First-principles data

Compound & Space group & System & Theory & Remark & Result \\
\hline
Bi$_2$FeAlO$_6$ & R3, no. 146 & shear strain of +3.38% between the [0001] and [11$\bar{2}$0] directions & PET-OMat-S (machine-learned potential) & - & total energy per atom referenced to zero strain 2.150 meV atom⁻¹; tangential stress 1.669 GPa \\
MgZnO$_2$ & Cmmm, no. 65 & (001)-plane biaxial strain: +1.6% & rigid-ion Morse (force field) & - & total energy per atom referenced to zero strain 2.038 meV atom⁻¹; average in-plane stress (tensile positive) 1.728 GPa \\
Ba$_3$Zr$_2$SnO$_9$ & P$\bar{3}$m1, no. 164 & - & PBE & doubtful & direction-averaged hole mass m$_h$ (harmonic mean) 1.232 m_e \\
TiZrSe$_2$Te$_2$ & - & isolated sheet, in the HfZrSe$_2$Te$_2$ lattice & PBE & - & WF 5.10 eV \\